Calculated properties

Q: What does r2SCAN+rVV10 give for Y2C (0001) (R-3m) on top of Cs2SnCl6 (111) (Fm-3m)?
A: The minimum interfacial distance is 2.85 Å and the interfacial dipole shift is 0.66 eV.

Task: estimate the r2SCAN+rVV10 result for Pt2Si (101) (I4/mmm) on top of ZrSe3 (001) (P21/m).
Answer: minimum interfacial distance 2.59 Å and interfacial dipole shift -0.08 eV